First-principles data

The reaction Si-H* + Ge2H6 → Si-GeH3* + GeH4 on Si(100)-2×1:H, with a single H on every dimer atom (1.18 nm² surface unit cell, gas-phase pressure of 10 Pa) was studied in transition-state theory on rev-vdW-DF2//r2SCAN+rVV10 (remark: this method missed its lab check on sticking probabilities; an upper limit; with estimated vibrations), where its log10(r_net / s⁻¹) per site at 150 °C, competing reactions neglected equals -21.0, its log10(r_net / s⁻¹) per site at 250 °C, competing reactions neglected equals -16.9, its log10(r_net / s⁻¹) per site at 350 °C, competing reactions neglected equals -14.0 and its log10(r_net / s⁻¹) per site at 450 °C, competing reactions neglected equals -11.9.
The reaction [C2H3O2]* + Hf(MeCp)2Me(OMe) → Me* + [C2H3O2]Hf(MeCp)2(OMe)* (Hf(MeCp)2Me(OMe) = methoxo(methyl)bis(methylcyclopentadienyl)hafnium) at a full inhibitor layer of acetic acid (bound by AcOH → C2H3O2* + ½ H2; 7.6 per nm²), less one molecule per cell, on clean Ru(0001) (1.57 nm² surface unit cell, gas-phase pressure of 10 Pa) was studied in transition-state theory on optB88-vdW//r2SCAN+rVV10 (remark: not checked against measurements; a higher saddle may lie on the way; an unconfirmed saddle; with estimated vibrations), where its log10(r_net / s⁻¹) per site at 150 °C, competing reactions neglected equals -23.5, its log10(r_net / s⁻¹) per site at 250 °C, competing reactions neglected equals -19.9 and its log10(r_net / s⁻¹) per site at 350 °C, competing reactions neglected equals -17.4.
Within transition-state theory on optB88-vdW//r2SCAN+rVV10, the reaction O-H* + Hf(NMe2)4 → O-Hf(NMe2)3* + HNMe2 (Hf(NMe2)4 = tetrakis(dimethylamido)hafnium) at a full inhibitor layer of bis(dimethylamino)dimethylsilane (bound by SiMe2(NMe2)2 + H* → SiC4H12N* + C2H7N; 0.7 per nm²) on amorphous SiO2 with a methylated surface, used as a model of SiOCH, having 2.8 Si-CH3 and 1.4 OH per square nanometer (1.45 nm² surface unit cell, gas-phase pressure of 10 Pa) (remark: not checked against measurements; from a constrained structure, not a true saddle; one patch of a glass that a learned potential made; the slab may have a lower form; the top may be a constrained point on the way into the layer; with estimated vibrations) is found to have a log10(r_net / s⁻¹) per site at 150 °C, competing reactions neglected of 0.3, a log10(r_net / s⁻¹) per site at 250 °C, competing reactions neglected of -0.8 and a log10(r_net / s⁻¹) per site at 350 °C, competing reactions neglected of -1.5.
Within transition-state theory on optB88-vdW//r2SCAN+rVV10, the reaction butanal → C4H7O* + H* (by C-H scission) on clean Co(0001) (0.84 nm² surface unit cell, gas-phase pressure of 10 Pa) (remark: r2SCAN+rVV10 missed its lab check on sticking probabilities; assumes that the H is carried off) is found to have a log10(r_net / s⁻¹) per site at 150 °C, competing reactions neglected of 4.5, a log10(r_net / s⁻¹) per site at 250 °C, competing reactions neglected of 4.4, a log10(r_net / s⁻¹) per site at 350 °C, competing reactions neglected of 4.4 and a log10(r_net / s⁻¹) per site at 450 °C, competing reactions neglected of 4.3.
Within transition-state theory on HSE06-D3(BJ)//r2SCAN+rVV10, the reaction O-H* + CoCp2 → O-Co(C5H5)* + CpH (CoCp2 = bis(cyclopentadienyl)cobalt) on amorphous Al2O3 with 7.2 OH per nm² (1.11 nm² cell, gas at 10 Pa) (remark: r2SCAN+rVV10 missed its lab check on sticking probabilities; a spin crossing wasn't calculated; its electronic state is in doubt; one patch of a glass that a learned potential made; the slab has a lower form) is found to have a log10(r_net / s⁻¹) per site at 150 °C, competing reactions neglected of -5.5, a log10(r_net / s⁻¹) per site at 250 °C, competing reactions neglected of -4.5, a log10(r_net / s⁻¹) per site at 350 °C, competing reactions neglected of -3.8 and a log10(r_net / s⁻¹) per site at 450 °C, competing reactions neglected of -3.3.
The reaction SiH3(NSi2H6) → SiH3* + NSi2H6* on clean Cu(111) (0.88 nm² surface unit cell, gas-phase pressure of 10 Pa) was studied in transition-state theory on optB88-vdW//r2SCAN+rVV10 (remark: r2SCAN+rVV10 missed its lab check on sticking probabilities; the product can fall back, so it assumes a further step that takes 1 s; with estimated vibrations), where its log10(r_net / s⁻¹) per site at 150 °C, competing reactions neglected equals -14.6, its log10(r_net / s⁻¹) per site at 250 °C, competing reactions neglected equals -14.7, its log10(r_net / s⁻¹) per site at 350 °C, competing reactions neglected equals -14.8 and its log10(r_net / s⁻¹) per site at 450 °C, competing reactions neglected equals -14.8.
Within transition-state theory on rev-vdW-DF2//r2SCAN+rVV10, the reaction SiH3(NSi2H6) → SiH3* + NSi2H6* on clean W(110) (1.13 nm² surface unit cell, gas-phase pressure of 10 Pa) (remark: this method missed its lab check on sticking probabilities; other bonds change too; the product can fall back, so it assumes a further step that takes 1 s; with estimated vibrations) is found to have a log10(r_net / s⁻¹) per site at 150 °C, competing reactions neglected of -5.4, a log10(r_net / s⁻¹) per site at 250 °C, competing reactions neglected of -4.4, a log10(r_net / s⁻¹) per site at 350 °C, competing reactions neglected of -3.7 and a log10(r_net / s⁻¹) per site at 450 °C, competing reactions neglected of -3.3.
The reaction Ru(tmm)(CO)3 → Ru(tmm)(CO)2* + CO (Ru(tmm)(CO)3 = tricarbonyl(trimethylenemethane)ruthenium) at a full inhibitor layer of 3-hexyne (bound by hexyne + H* → C6H11*; 2.7 per nm²), less one molecule per cell, on amorphous TiO2 with 4.1 OH per 100 Å² of surface (1.46 nm² surface unit cell, gas-phase pressure of 10 Pa) was studied in transition-state theory on HSE06-D3(BJ)//r2SCAN+rVV10 (remark: not checked against measurements; an unconfirmed saddle; one patch of a glass that a learned potential made; the separated products may be too high; with estimated vibrations), where its log10(r_net / s⁻¹) per site at 150 °C, competing reactions neglected equals -13.0, its log10(r_net / s⁻¹) per site at 250 °C, competing reactions neglected equals -10.7 and its log10(r_net / s⁻¹) per site at 350 °C, competing reactions neglected equals -9.1.
Within transition-state theory on r2SCAN+rVV10, the reaction CHO2* → H* + CO2 at a full inhibitor layer of HCOOH (bound by HCOOH → CHO2* + ½ H2; 5.6 per nm²) on TiN (100), bare (in-plane cell area 1.78 nm²) (remark: this method missed its lab check on layers' densities and losses; a higher saddle may lie on the way) is found to have a log10(r_net / s⁻¹) per site at 150 °C, competing reactions neglected of -15.4, a log10(r_net / s⁻¹) per site at 250 °C, competing reactions neglected of -9.2, a log10(r_net / s⁻¹) per site at 350 °C, competing reactions neglected of -5.0 and a log10(r_net / s⁻¹) per site at 450 °C, competing reactions neglected of -2.0.
Within transition-state theory on r2SCAN+rVV10, the reaction Si-H* + SiMe3(NMe2) → Si-NMe2* + SiHMe3 (SiMe3(NMe2) = (dimethylamino)trimethylsilane) on β-Si3N4(0001) with 6.0 Si-H and 6.0 NH per nm² (1.50 nm² cell, gas at 10 Pa) (remark: this method missed its lab check on sticking probabilities; with estimated vibrations) is found to have a log10(r_net / s⁻¹) per site at 150 °C, competing reactions neglected of -23.4, a log10(r_net / s⁻¹) per site at 250 °C, competing reactions neglected of -19.6, a log10(r_net / s⁻¹) per site at 350 °C, competing reactions neglected of -17.0 and a log10(r_net / s⁻¹) per site at 450 °C, competing reactions neglected of -15.0.
Within transition-state theory on rev-vdW-DF2//r2SCAN+rVV10, the reaction Ru(EtCp)2 → C14H17Ru* + H* (by C-H scission, and then H2O leaves to the gas; Ru(EtCp)2 = bis(ethylcyclopentadienyl)ruthenium) at a full inhibitor layer of acetic acid (bound by AcOH + OH* → C2H3O2* + H2O; 5.6 per nm²), less one molecule per cell, on Cu2O(100) with 5.6 bridging OH per 100 Å² (model for the native oxide on copper) (1.43 nm² surface unit cell, gas-phase pressure of 10 Pa) (remark: not checked against measurements; with estimated vibrations) is found to have a log10(r_net / s⁻¹) per site at 150 °C, competing reactions neglected of -17.8, a log10(r_net / s⁻¹) per site at 250 °C, competing reactions neglected of -14.3 and a log10(r_net / s⁻¹) per site at 350 °C, competing reactions neglected of -12.1.
The reaction benzaldehyde → C7H5O* + H* (by C-H scission) on clean Mo(110) (1.12 nm² surface unit cell, gas-phase pressure of 10 Pa) was studied in transition-state theory on rev-vdW-DF2//r2SCAN+rVV10 (remark: this method missed its lab check on sticking probabilities; assumes that the H is carried off), where its log10(r_net / s⁻¹) per site at 150 °C, competing reactions neglected equals 4.4, its log10(r_net / s⁻¹) per site at 250 °C, competing reactions neglected equals 4.3, its log10(r_net / s⁻¹) per site at 350 °C, competing reactions neglected equals 4.3 and its log10(r_net / s⁻¹) per site at 450 °C, competing reactions neglected equals 4.3.
Within transition-state theory on optB88-vdW//r2SCAN+rVV10, the reaction Ru(cymene)(chd) → C16H21Ru* + H* (by C-H scission; Ru(cymene)(chd) = (1,3-cyclohexadiene)(p-cymene)ruthenium) on bare TiSi2(001) in the C54 phase (1.57 nm² surface unit cell, gas-phase pressure of 10 Pa) (remark: r2SCAN+rVV10 missed its lab check on sticking probabilities; a higher saddle may lie on the way; assumes that the H is carried off; the adsorbed molecule has a nearly broken bond; the slab has a lower form) is found to have a log10(r_net / s⁻¹) per site at 150 °C, competing reactions neglected of 4.2, a log10(r_net / s⁻¹) per site at 250 °C, competing reactions neglected of 4.1, a log10(r_net / s⁻¹) per site at 350 °C, competing reactions neglected of 4.1 and a log10(r_net / s⁻¹) per site at 450 °C, competing reactions neglected of 4.0.
Within transition-state theory on r2SCAN+rVV10, the reaction MoO2Cl2 → MoO2Cl* + Cl* at a full inhibitor layer of (dimethylamino)trimethylsilane (bound by SiMe3(NMe2) + H* → SiC3H9* + C2H7N; 2.5 per nm²) on amorphous HfO2 with 6.7 OH per 100 Å² of surface (1.19 nm² surface unit cell, gas-phase pressure of 10 Pa) (remark: not checked against measurements; in the adsorbed product the ligand only bridges to the surface; one patch of a glass that a learned potential made; the product can fall back, so it assumes a further step that takes 1 s; with estimated vibrations) is found to have a log10(r_net / s⁻¹) per site at 250 °C, competing reactions neglected of -8.8, a log10(r_net / s⁻¹) per site at 400 °C, competing reactions neglected of -9.9 and a log10(r_net / s⁻¹) per site at 550 °C, competing reactions neglected of -10.6.
The reaction OH* + H2 → H* + H2O on amorphous MoO3 with 4.1 OH per nm² (a model of molybdenum's native oxide) (1.46 nm² cell, gas at 10 Pa) was studied in transition-state theory on rev-vdW-DF2//r2SCAN+rVV10 (remark: r2SCAN+rVV10 missed its lab check on barriers; a higher saddle may lie on the way; a lower path may exist; one patch of a glass that a learned potential made; other bonds change too), where its log10(r_net / s⁻¹) per site at 150 °C, competing reactions neglected equals -16.7, its log10(r_net / s⁻¹) per site at 250 °C, competing reactions neglected equals -12.3, its log10(r_net / s⁻¹) per site at 350 °C, competing reactions neglected equals -9.3 and its log10(r_net / s⁻¹) per site at 450 °C, competing reactions neglected equals -7.2.
The reaction [C4H9S]* + HfCl4 → Cl* + [C4H9S]HfCl3* at a full inhibitor layer of butanethiol (bound by BuSH + OH* → C4H9S* + H2O; 3.1 per nm²), less one molecule per cell, on amorphous Ta2O5 with 4.7 OH per nm² (1.27 nm² cell, gas at 10 Pa) was studied in transition-state theory on r2SCAN+rVV10 (remark: not checked against measurements; an unconfirmed saddle; one patch of a glass that a learned potential made; the product can fall back, so it assumes a further step that takes 1 s; the slab has a lower form; with estimated vibrations), where its log10(r_net / s⁻¹) per site at 150 °C, competing reactions neglected equals -0.4, its log10(r_net / s⁻¹) per site at 250 °C, competing reactions neglected equals -0.3 and its log10(r_net / s⁻¹) per site at 350 °C, competing reactions neglected equals -0.3.